First-principles data

| Compound | Space group | System | Method | Remark | Result |
|---|---|---|---|---|---|
| Mg₂ZnO₃ | P4₂/mmc | - | PET-MAD-S 1.6 (machine-learned potential) | - | mean atomic volume 14.4 Å³/atom |
| CuHg₂AlS₄ | I-42m | - | PET-OMAD-S (machine-learned potential) | - | formation energy -0.50 eV atom⁻¹ |
| HgMn₃Se₃Te | P3m1 | - | r2SCAN | not the ground state; without LO-TO splitting | highest Γ-point phonon frequency 216 1/cm |
| AlB2-type CaSi2 | P6/mmm | - | PBEsol | - | wavenumber of the lowest-lying optical phonon at the Brillouin zone centre (negative if imaginary) 59.98 1/cm |
| Pt2P3N | P21 | - | MACE-MPA-0 (machine-learned potential) | - | polycrystalline shear wave velocity 2.558 km/s; θD from elastic constants 349.2 K |
| ZrAgIn₂ | P4/mmm | - | TM | - | electronic density of states near the Fermi level (within about 0.2 eV) 0.373 states/eV per atom; avg. Fermi velocity vF 5.889 10⁵ m/s |
| ilmenite-type lithium niobate | - | shear strain of +1.5% between the [1-100] and [11-20] directions | HISS | - | wavenumber of the lowest-lying optical phonon at the Brillouin zone centre (negative if imaginary) 174.0 1/cm |
| LaAu₂ZnAl | I-4m2 | - | PET-OMat-S (machine-learned potential) | - | mean atomic volume 21.3 Å³/atom |